First-principles data

compound, symmetry, method, result
MnICl3, P21/c, r²SCAN+U+rVV10, nearest neighbours (Mn–Cl) 2.26 Å; nearest neighbours (I–I) 2.67 Å
ScRhIrGa, "Pmmm, no. 47", r2SCAN, nearest neighbours (Ir–Ga) 2.68 Å; nearest neighbours (Sc–Rh) 2.68 Å
C7H3Br2N, "C2/m, no. 12", r²SCAN+rVV10, nearest neighbours (C–H) 1.08 Å; nearest neighbours (C–N) 1.16 Å; nearest neighbours (C–C) 1.38 Å; nearest neighbours (C–Br) 1.89 Å
BaCa2Au2, "Cmc21, no. 36", r2SCAN, nearest neighbours (Ca–Au) 2.99 Å; nearest neighbours (Ba–Au) 3.43 Å
Cs2HgPb, "Cmcm, no. 63", r2SCAN, nearest neighbours (Hg–Pb) 2.86 Å; nearest neighbours (Cs–Hg) 3.95 Å
Ba5Ag4In, "P4/mmm, no. 123", r2SCAN, nearest neighbours (Ba–Ag) 3.53 Å; nearest neighbours (Ba–In) 3.65 Å
Pt2Sn5, "R-3m, no. 166", r2SCAN, nearest neighbours (Pt–Sn) 2.75 Å
Hf6MnAu2, "Pmc21, no. 26", r2SCAN, nearest neighbours (Hf–Mn) 2.52 Å; nearest neighbours (Hf–Au) 2.87 Å